Simulation summary

[harmonic transition-state theory on optB88-vdW//rev-vdW-DF2] loss of the cyclic CCHCHCHCH ligand from adsorbed Ir(cyclo-CCHCHCHCH) to the Ir(211) surface, leaving Ir* (remark: the same calculation in rev-vdW-DF2 missed its lab check on barriers; an adsorbate's ring lies on the surface, and has nearly left its metal): log10 of the rate constant of the forward reaction in s⁻¹ at 200 °C = -0.9, log10 of the rate constant of the forward reaction in s⁻¹ at 300 °C = 1.6, log10 of the rate constant of the forward reaction in s⁻¹ at 400 °C = 3.4
[rev-vdW-DF2] transition state of oxygen in-diffusion at the silicon-terminated NbSi2(10-12) surface, the most weakly bound atom of an adsorbed layer of 9.8 O atoms/nm² (10 per cell), with the others left on the surface, between its most stable site up to 2.15 Å deep and that 2.15 to 4.3 Å deep (remark: the layer reconstructs the surface, and other reconstructions may be lower): signed vertical distance of O above the clean slab's top atoms = -2.91 angstrom, O–Si NN distance = 1.69 angstrom, O–Nb NN distance = 1.99 angstrom, r(O···O) to the closest other O in the layer = 3.39 angstrom, net Bader charge of O = -1.50 e